Calculated properties

We ran r²SCAN on Ti8N5 (Pmm2) (no spin) and found that its ΔE_f is -1.6 eV per atom.

We ran r2SCAN+D3 on Ba6N (Pnma) and found that its ΔE_f is -0.3 eV per atom.

We ran HSEsol on RaCd18Zn17Se36 (P-4m2) and found that its ΔE_f is -0.8 eV per atom.

We ran r2SCAN+D4 on UO2(SeO4) (P21/c) and found that its ΔE_f is -2.0 eV per atom. Measurements on UO2(SeO4) (phase not stated) find a formation enthalpy of -1539.3 kJ/mol (298.15 K).

We ran r²SCAN on YIn5(BO3)6 (P-3) and found that its ΔE_f is -2.5 eV per atom.

When Mn2ThU7N16 (Amm2) is calculated with r²SCAN, the ΔE_f is -1.5 eV per atom.

We ran HSE on Tl3InO6 (Ibca) and found that its ΔE_f is -0.8 eV per atom.

We ran r2SCAN+U on AuWSbO6 (C2/c) and found that its ΔE_f is -1.5 eV per atom.

When CsNi14Al8P2 (P4/mmm) is calculated with r²SCAN, the ΔE_f is -0.6 eV per atom.

When PbHgS2 (Fd-3m) is calculated with r2SCAN+rVV10, the ΔE_f is -0.4 eV per atom.

We ran r²SCAN on Ca4Al6S13 (I-43m) and found that its ΔE_f is -1.6 eV per atom.

We ran r²SCAN on ThHfTa2N6 (Pmc21) and found that its ΔE_f is -1.6 eV per atom.